When P6$_3$/mmc MoS$_2$(0001) on a Fm$\bar{3}$m Mg$_2$Sn(111) substrate is calculated with r2SCAN+rVV10, the separation work is 0.509 J/m^2, the shortest interfacial contact distance is 2.68 Å and the dipole-induced potential shift at the interface is 1.16 eV.
When Pnma Ba3GeO(010) on R-3 BaSnF6(10-10) is calculated with r2SCAN+rVV10 with HSE06 band edges, the valence band offset E$_v$(Ba$_3$GeO) − E$_v$(BaSnF$_6$) is 7.78 eV and the conduction band offset E$_c$(Ba$_3$GeO) − E$_c$(BaSnF$_6$) is 0.611 eV.